DFT results

When cyclo[C(CH$_2$CH$_3$)(SiI$_3$)CHCHCHCH]* → cyclo[C(CH$_2$CH$_3$)(SiI$_2$)CHCHCHCH]* + I* on the Ni/Si-terminated NiSi(010) surface (axes b < a < c) is calculated with RPBE//rev-vdW-DF2 (remark: the surface itself rearranges; may include a sideways shift of the top layer, which this method favours; further bonds break past the saddle), the activation energy from the adsorbed reactant is 0.30 eV. When the reaction CH$_3$CH$_2$OH* → CH$_3$CHOH* + H* on Ru(0001) precovered with 1.3 DMPD per nm² (1.59 nm² cell, dmpd: 2,4-dimethylpentadienyl) is calculated with RPBE//rev-vdW-DF2 (remark: the reactant is unbound in this method, so this means little), the activation energy from the adsorbed reactant is 0.87 eV. We ran r2SCAN+rVV10//rev-vdW-DF2 on the reaction H2* → 2 H* on Si-terminated C54-TiSi2(111) precovered with 10.3 Cl per nm² (slab cell with a surface area of 1.36 nm²) (remark: the same calculation in rev-vdW-DF2 missed its lab check on clean surfaces' barriers; the surface itself rearranges; the layer rearranges into a lower form than its reference; an adsorbed state may be short-lived; the layer has a lower arrangement that the search missed; the barrier may be far too high, as the path may not begin at the reactant's lowest pose; counts from the reactant's rearranged layer; the top may be too high, as its layer is in a higher form than the reactant's; may include a further rebuilding of the surface) and found that its activation energy from the adsorbed reactant is 0.42 eV. When the reaction H2* → 2 H* on Rh(111) precovered with 4.0 CHC per nm² (1.01 nm² cell) is calculated with rev-vdW-DF2 (remark: this method missed its lab check on clean surfaces' barriers; the surface itself rearranges; an adsorbed state may be short-lived; the top lies below the separated reactants or products), the activation energy from the adsorbed reactant is -0.01 eV. When SiH$_2$I$_2$* → SiHI$_2$* + H* over Si-terminated tetragonal MoSi$_2$(112) in the presence of 4.0 N(CH$_3$)$_2$ per nm² (slab cell with a surface area of 1.24 nm²) is calculated with RPBE//rev-vdW-DF2 (remark: the reactant is unbound in this method, so this means little), the activation energy from the adsorbed reactant is 2.03 eV. We ran rev-vdW-DF2 on the reaction SiCl2N(CH3)2* → N(CH3)2* + SiCl2* on Co/Si-terminated CoSi2(110) (remark: this method missed its lab check) and found that its activation energy from the adsorbed reactant is 0.67 eV. When CH$_3$C(CH$_2$)NC(CH$_2$)NC(CH$_3$)CH$_3$* → CH$_3$C(CH$_2$)NC(CH$_2$)NC(CH$_2$)CH$_3$* + H*, Al/Cu-terminated η2-CuAl(001), axes b < c < a is calculated with rev-vdW-DF2 (remark: this method missed its lab check), the activation energy from the adsorbed reactant is 1.06 eV. When the reaction Ni(Me-amd)2* → Ni(Me-amd)* + Me-amd* on Al/Ni-terminated NiAl(110) precovered with 4.9 CN per nm² (1.64 nm² cell, Me-amd: N,N'-dimethylacetamidinate) is calculated with optB88-vdW//rev-vdW-DF2 (remark: the same calculation in rev-vdW-DF2 missed its lab check on clean surfaces' barriers; the saddle has no imaginary mode on a rigid slab; the barrier may be too low, as DFT didn't follow the whole path), the activation energy from the adsorbed reactant is 0.68 eV. When the reaction SiH2I2* → SiHI2* + H* on Ni-terminated δ-Ni2Si(100) (axes b < a < c) precovered with 5.7 I per nm² (1.05 nm² cell) is calculated with RPBE//rev-vdW-DF2 (remark: an adsorbed state may be short-lived; the reactant is unbound in this method, so this means little), the activation energy from the adsorbed reactant is 0.26 eV. When the reaction CH3CH2OH* → CH3CH2O* + H* on Mo(110) precovered with 8.9 Cl per nm² (1.12 nm² cell) is calculated with RPBE//rev-vdW-DF2 (remark: the reactant is unbound in this method, so this means little), the activation energy from the adsorbed reactant is 1.71 eV. When the SiHCl$_3$* → SiCl$_3$* + H* step on RhSi(011) with Si termination, MnP prototype, axes b < a < c, and 20.2 Rh per nm² preadsorbed (slab cell with a surface area of 1.58 nm²) is calculated with rev-vdW-DF2 (remark: this method missed its lab check on clean surfaces' barriers; an adsorbed state may be short-lived; it may split as it lands; the path may rise further; only an estimate, as no saddle converged; further bonds break past the saddle), the activation energy from the adsorbed reactant is 0.19 eV. We ran r2SCAN+rVV10//rev-vdW-DF2 on the reaction SiBr2(CH3)2* → SiBr2CH3* + CH3* on W(110) (remark: the same calculation in rev-vdW-DF2 missed its lab check; the path may rise further; only an estimate, as no saddle converged; further bonds break past the saddle) and found that its activation energy from the adsorbed reactant is 0.43 eV and its energy of the activated complex relative to the reactant in the gas phase is -0.62 eV. We ran rev-vdW-DF2 on the reaction C2H5* → CH3CH* + H* on Si-terminated HfSi(210) (axes b < c < a) (remark: this method missed its lab check) and found that its activation energy from the adsorbed reactant is 0.69 eV. We ran optB88-vdW//rev-vdW-DF2 on RuH$_2$(PF$_3$)$_2$(a) → RuH(PF$_3$)$_2$(a) + H(a) on RuAl(110)-Al/Ru (remark: the same calculation in rev-vdW-DF2 missed its lab check; a bond is so stretched that an adsorbate may be little more than its pieces; a ligand is bound by another atom than usual) and found that its activation energy from the adsorbed reactant is 0.38 eV. We ran r2SCAN+rVV10//rev-vdW-DF2 on the reaction Hf(MeCp)2(CH3)* → Hf(MeCp)2* + CH3* on Hf/N-terminated HfN(100) (remark: the same calculation in rev-vdW-DF2 missed its lab check) and found that its activation energy from the adsorbed reactant is 0.55 eV. We ran RPBE//rev-vdW-DF2 on bond scission in SiH$_4$* yielding SiH$_3$* + H* on Si-terminated TaSi$_2$(10$\bar{1}$2) after adsorption of an additional 11.8 Si atoms nm⁻² (slab cell with a surface area of 1.53 nm²) (remark: the reactant is unbound in this method, so this means little) and found that its activation energy from the adsorbed reactant is 0.48 eV. We ran RPBE//rev-vdW-DF2 on the reaction Ir(C2H4)2(Cp)* → Ir(C2H4)(Cp)* + C2H4* on Ir(211) precovered with 7.7 NH per nm² (slab cell with a surface area of 1.82 nm²) (remark: an adsorbate's ring lies on the surface, and has nearly left its metal; the barrier may be too high, as the path starts above the reactants' lowest state; DFT didn't follow the whole path; the reactant is unbound in this method, so this means little) and found that its activation energy from the adsorbed reactant is 0.04 eV. When RhCl(CO)$_2$* dissociation to Rh(CO)$_2$* and Cl* on the Al/Rh-terminated RhAl(110) surface at a preadsorbed CH$_3$CH(CH$_2$)CH$_3$ coverage of 3.0 nm⁻² (slab cell with a surface area of 1.01 nm²) is calculated with RPBE//rev-vdW-DF2 (remark: the top lies below the separated reactants or products), the activation energy from the adsorbed reactant is -0.05 eV and the energy of the activated complex relative to the reactant in the gas phase is -0.88 eV. When the reaction CH3C(O)CHCCH* → CH2C(O)CHCCH* + H* on Sc/Si-terminated ScSi(010) (axes c < a < b) is calculated with optB88-vdW//rev-vdW-DF2 (remark: the same calculation in rev-vdW-DF2 missed its lab check), the activation energy from the adsorbed reactant is 1.02 eV. We ran rev-vdW-DF2 on SiH$_2$Cl$_2$(ads) → SiH$_2$Cl(ads) + Cl(ads) on Si-terminated IrSi(011), axes b < a < c, at an Si precoverage of 7.6 nm⁻² (slab cell with a surface area of 1.57 nm²) (remark: this method missed its lab check on clean surfaces' barriers) and found that its activation energy from the adsorbed reactant is 0.46 eV and its energy of the activated complex relative to the reactant in the gas phase is 0.02 eV. We ran r2SCAN+rVV10//rev-vdW-DF2 on the reaction SiHI2* → SiHI* + I* on Si-terminated Mo5Si3(110) (remark: the same calculation in rev-vdW-DF2 missed its lab check) and found that its activation energy from the adsorbed reactant is 0.49 eV. When N(CH$_3$)$_2$(a) → CH$_3$NCH$_2$(a) + H(a) on Ti$_5$Si$_3$(0001)-Si/Ti is calculated with r2SCAN+rVV10//rev-vdW-DF2 (remark: the same calculation in rev-vdW-DF2 missed its lab check; run without spin, with rev-vdW-DF2's change with spin added; the program warned about an electronic state; the saddle has no imaginary mode on a rigid slab; the saddle is mainly another motion than the bond's breaking), the activation energy from the adsorbed reactant is 0.81 eV. We ran optB88-vdW//rev-vdW-DF2 on the reaction Co(iPr-amd)2* → Co(CH3CH(CH3)NC(CH3)NC(CH3)CH3)(iPr-amd)* + H* on Co/Si-terminated CoSi(100) precovered with 14.1 Si per nm² (1.56 nm² cell, iPr-amd: N,N'-diisopropylacetamidinate) (remark: the same calculation in rev-vdW-DF2 missed its lab check on clean surfaces' barriers; the surface itself rearranges; DFT didn't follow the whole path) and found that its activation energy from the adsorbed reactant is 1.30 eV and its energy of the activated complex relative to the reactant in the gas phase is -1.27 eV. When Si$_2$H$_6$* → 2 SiH$_3$* on Br-precovered, Si-terminated NbSi$_2$(10$\bar{1}$2) (6.5 Br nm⁻²) (slab cell with a surface area of 1.53 nm²) is calculated with RPBE//rev-vdW-DF2 (remark: the surface itself rearranges; an adsorbed state may be short-lived; the layer rearranges into a higher form than its reference, and a lower one may exist; only an estimate, as no saddle converged; the reactant is unbound in this method, so this means little), the activation energy from the adsorbed reactant is 2.45 eV.